Simulation summary

We ran rev-vdW-DF2 on NbS2H (No. 160) and found that its volume is 15.0 Å³/atom.
We ran rev-vdW-DF2 on Ag2FeVS4 (Amm2) (remark: not the ground state; doubtful: it includes the strain energy of another functional's geometry) and found that its formation energy is -0.40 eV/atom.
We ran vdW-DF3-opt1 on HfRhPdCu (No. 47) and found that its formation energy is -0.72 eV/atom.
When Ca2CdH6 (No. 225) is calculated with PBEsol (remark: without LO-TO splitting), the highest zone-center phonon frequency is 1311 cm-1.
We ran r2SCAN+SOC on AuIn2 (No. 225) (uniaxially strained by +1.6% along [111]) and found that its density of states within about 0.2 eV of the Fermi level is 0.329 states/eV per atom, its mean Fermi velocity is 11.39 10⁵ m/s and its uniaxial stress, positive in tension is 0.650 GPa.
When Ga4Al3NAs6 (R3m) (on the lattice of Ga4Al3NP6) is calculated with r2SCAN (remark: without LO-TO splitting), the highest zone-center phonon frequency is 646 cm-1.
We ran PBEsol on Li3PSe4 (No. 121) and found that its elastic constant C13 is 26.62 GPa, its elastic constant C33 is 28.65 GPa, its elastic constant C44 is 14.09 GPa, its Poisson's ratio (Hill average) is 0.373, its longitudinal speed of sound in a polycrystal is 3.423 km/s and its transverse speed of sound in a polycrystal is 1.540 km/s.
We ran r2SCAN on MoSe2 (No. 58) and found that its density is 7.248 g/cm³, its mean distance to the nearest neighbour is 2.510 Å, its lattice constant a is 5.551 Å, its lattice constant b is 6.327 Å, its lattice constant c is 3.312 Å and its mean distance from the Mo site to its 6 nearest neighbours is 2.523 Å. In experiments on MoSe2 (2H, P63/mmc), the density is 6.98 g/cm³.
We ran r2SCAN on ordered Na0.5Li0.5CaAs0.5P0.5 (No. 25) ((1+1) SL) and found that its static dielectric constant is 10.3.
When half-Heusler ZrPtSn (uniaxially strained by +1.5% along [001]) is calculated with HSE06, the computed band gap is 1.28 eV.
When Ti2SnN (No. 160) is calculated with r2SCAN, the resistivity from phonons at 300 K (in the basal plane) is 16.99 μΩ cm, the resistivity from phonons at 300 K (along c) is 67.40 μΩ cm, the electron-phonon coupling constant λ is 0.437 and the electrons' mean free path at 300 K is 6.104 nm.
When CuAu2Zn (No. 99) is calculated with PET-OMat-S (machine-learned potential), the volume is 15.6 Å³/atom.